{"formula": "TiPdSi", "sg": "F-43m, #216", "xc": "PBEsol", "volume [Å³/atom]": 16.3}
{"formula": "GaAl2AsP2", "sg": "Cm, #8", "xc": "r2SCAN", "mean distance from the As site to its 4 nearest neighbours [Å]": 2.443}
{"formula": "Ti2NiH2", "sg": "I4/mmm, #139", "xc": "HSE06", "remark": "doubtful: it relaxed to a cell whose proportions differ from the given one's by over 8%", "density of states within about 0.2 eV of the Fermi level [states/eV per atom]": 0.436}
{"formula": "In2ZrF6", "sg": "C2/m", "case": "-2% uniaxial strain along [100]", "xc": "r2SCAN", "remark": "doubtful: the cell may not be fully relaxed", "volume [Å³/atom]": 19.2}
{"formula": "WCu3Al4", "sg": "Cmmm, #65", "xc": "LDA", "density of states within about 0.2 eV of the Fermi level [states/eV per atom]": 0.327}
{"formula": "SrAuIn2Ge", "sg": "I4mm, #107", "case": "under uniaxial strain of +1% in the [110] direction", "xc": "r²SCAN+SOC", "volume [Å³/atom]": 24.6}
{"formula": "ordered W0.5Mo0.5Pt", "sg": "I4/mmm, #139", "xc": "vdW-DF-cx", "density of states within about 0.2 eV of the Fermi level [states/eV per atom]": 0.776, "mean Fermi velocity [10⁵ m/s]": 3.930}
{"formula": "BiSb3STe5", "sg": "Pm, #6", "xc": "r²SCAN+D3(BJ)", "lattice constant a [Å]": 7.346, "lattice constant b [Å]": 4.237, "lattice constant c [Å]": 10.56, "density [g/cm³]": 6.446, "mean distance to the nearest neighbour [Å]": 2.919, "β of the conventional cell [°]": 102.7}
{"formula": "Bi2SiO5", "sg": "Cmc2_1, #36", "case": "(100) biaxial strain, ε = -0.5%", "xc": "PBEsol", "energy relative to the unstrained cell [meV/atom]": 0.320, "mean in-plane stress, positive in tension [GPa]": -0.745}
{"formula": "HfS", "sg": "I4_1md, #109", "xc": "PBEsol", "lowest optical phonon at the zone centre (negative if imaginary) [cm⁻¹]": 127.1}
{"formula": "ordered In0.5Al0.5Sb", "sg": "C222, #21", "case": "constrained to the InGaSb2 lattice", "xc": "LDA", "density of states within about 0.2 eV of the Fermi level [states/eV per atom]": 0.381, "mean Fermi velocity [10⁵ m/s]": 9.955}
{"formula": "CaGa2Bi2O7", "sg": "R32", "xc": "r²SCAN+D3(BJ)", "mean electron effective mass [m_e]": 0.91}
{"formula": "Mg2HfO4", "sg": "C2/m", "case": "-1.5% biaxial strain in the (100) plane", "xc": "r2SCAN", "longest distance from Mg to its first shell of neighbours [Å]": 2.022, "strain normal to the (100) plane [%]": 1.459}
{"formula": "Ag2BiGaSe4", "sg": "I-4, #82", "xc": "PBE0", "computed smallest direct gap [eV]": 2.842}
{"formula": "AlN", "sg": "R3m, #160", "case": "under uniaxial strain of +0.8% in the [0001] direction", "xc": "HSE06", "computed band gap [eV]": 5.18, "experiment": "unstrained AlN (wurtzite, P63mc): band gap = 6.1 eV (0 K)"}
{"formula": "In2TeSeH2", "sg": "P-6m2, #187", "xc": "PET-OMat-S (machine-learned potential)", "lowest optical phonon at the zone centre (negative if imaginary) [cm⁻¹]": 31.35}
{"formula": "SrAl4O7", "sg": "C2/c", "case": "+2% biaxial strain in the (001) plane", "xc": "HSE06+BSE", "refractive index at 589 nm with excitons": 1.717, "experiment": "unstrained SrAl4O7 (C2/c): refractive index = 1.64 (at 589 nm, greatest principal value)"}
{"formula": "Ta2NbWRu2", "sg": "Cmmm", "case": "at 20 GPa", "xc": "r²SCAN+SOC", "volume [Å³/atom]": 15.0}
{"formula": "PdZnIn4", "sg": "P4/mmm, #123", "xc": "PBEsol", "remark": "without LO-TO splitting", "highest zone-center phonon frequency [cm-1]": 172}
{"formula": "AgGeSiP3", "sg": "Cm, #8", "xc": "r2SCAN", "remark": "without LO-TO splitting", "highest zone-center phonon frequency [cm-1]": 504}
{"formula": "ZrGeO4", "sg": "Cmmm, #65", "xc": "PBEsol on HSE06 bands+SOC", "electron mobility at 300 K (mean over directions) [cm²/(V s)]": 196.6, "electron mobility at 300 K (along the stress) [cm²/(V s)]": 199.0, "electron mobility at 300 K (across the stress, on average) [cm²/(V s)]": 195.4}
{"formula": "Cs3AgTe", "sg": "P6_3/m, #176", "case": "under uniaxial strain of -0.5% in the [0001] direction", "xc": "LDA", "energy relative to the unstrained cell [meV/atom]": 0.102, "uniaxial stress, positive in tension [GPa]": -0.179}
{"formula": "PtAg3", "sg": "Pm-3m", "case": "-1% uniaxial strain along [001]", "xc": "HSE06", "remark": "without LO-TO splitting", "highest zone-center phonon frequency [cm-1]": 175}
{"formula": "Zn3N2", "sg": "P-3m1, #164", "xc": "HSE06", "lowest optical phonon at the zone centre (negative if imaginary) [cm⁻¹]": -123.6}
{"formula": "LuAl3O6", "sg": "R3, #146", "xc": "MACE-MPA-0 (machine-learned potential)", "elastic constant C44 [GPa]": 98.54, "highest zone-centre vibration of the computed cell [cm⁻¹]": 712.9, "Poisson's ratio (Hill average)": 0.276, "longitudinal speed of sound in a polycrystal [km/s]": 7.389, "transverse speed of sound in a polycrystal [km/s]": 4.109, "elastic Debye temperature [K]": 637.7}
{"formula": "Nb2TiMo2", "sg": "I4/mmm", "xc": "LAK", "density of states within about 0.2 eV of the Fermi level [states/eV per atom]": 1.292}
{"formula": "Al3GaS4Te2", "sg": "Cm, #8", "xc": "HSE06", "volume [Å³/atom]": 25.8}
{"formula": "D019 YMg3", "xc": "PET-OMAD-S (machine-learned potential)", "volume [Å³/atom]": 24.3}
{"formula": "YCd2", "sg": "P6/mmm, #191", "xc": "PBEsol", "resistivity from phonons at 300 K (in the basal plane) [μΩ cm]": 28.39, "resistivity from phonons at 300 K (along c) [μΩ cm]": 21.48, "electron-phonon coupling constant λ": 0.541, "electrons' mean free path at 300 K [nm]": 5.075}
{"formula": "Mg3Pt6CoNi2", "sg": "C2/m, #12", "xc": "PBEsol+SOC", "net magnetic moment [μB/atom]": 0.29}
{"formula": "ordered Al0.25Ga0.75Y", "sg": "P4/mmm, #123", "xc": "r2SCAN", "formation energy [eV/atom]": -0.61}
{"formula": "SrCaAuCu", "sg": "Amm2, #38", "xc": "PBEsol", "bulk modulus [GPa]": 42}